DFT results

tetradymite-type Bi2Te2Se (space group R-3m), [11-20], [1-100] shear strain component = +1.8% | GW (G0W0@r2SCAN) | computed bandgap energy 0.7 eV; vs lab value: unstrained Bi2Te2Se (R-3m): band gap = 0.29 eV (maximum of Bi2Te3-Bi2Se3 solid solutions, near this composition)
BeZnSe2 (space group Pmc21) | r²SCAN | energy relative to the Pmn21 phase 2.94 meV per atom
Rb2V2Br3Cl3 (space group Pm) | PBEsol (remark: not the ground state) | formation energy from the elements -1.4 eV/atom
BaCa2Br6 (space group P-31m), -1.2% [0001] uniaxial strain | PBEsol | ΔE vs. the undeformed cell 0.189 meV per atom | σ (uniaxial, tension positive) -0.142 GPa
Lu2AlGaW2O12 (space group P-3) | r²SCAN | lowest zone-center optical phonon frequency (negative if imaginary) 103.1 cm⁻¹ | direction-averaged optical dielectric constant 4.345 | long-wavelength index of refraction (isotropic average) 2.084 | double refraction (n_e − n_o) -0.064
niobium indium carbide (space group R3m) | AM05 | N(E) within ~0.2 eV of E_F 0.409 states/eV per atom | mean carrier speed at the Fermi energy 4.561 10⁵ m/s
Sc3InN4 (space group Pm-3m), -3% uniaxial strain along [111] | r²SCAN | cell volume per atom 12 Å³ per atom
Sr4AsBiO (space group I4mm) | r²SCAN | lowest zone-center optical phonon frequency (negative if imaginary) 62.10 cm⁻¹ | direction-averaged optical dielectric constant 7.353 | long-wavelength index of refraction (isotropic average) 2.712